First-principles data

Task: estimate the DSH result for InAlS<sub>3</sub> (#161) (-4.5% uniaxial strain along [0001], other dimensions held).
Answer: calculated min. direct gap 3.329 eV